Simulation summary

PbHgSe2 (I-42d, no. 122) | GGA-PBEsol | hole mass (harmonic mean over directions): 0.879 m_e
YAgS2 (C2/m, no. 12) | TASK | hole mass (harmonic mean over directions): 0.544 m_e
CaMoO4 (I41/a, no. 88), pressurized to 16 GPa | GGA-PBEsol (remark: doubtful) | hole mass (harmonic mean over directions): 2.521 m_e
AgIn4AlSe8 (P-42m, no. 111) | r²SCAN (remark: doubtful) | hole mass (harmonic mean over directions): 1.033 m_e